{"compound": "hexagonal Sb2Te", "space_group": "P-3m1", "system": "substitutional Se on the Te site (Se_Te) (6-fold site), 1 in 12", "method": "r2SCAN+rVV10", "remark": "doubtful", "DOS near EF (about ±0.4 eV) [states/eV per atom]": 0.141}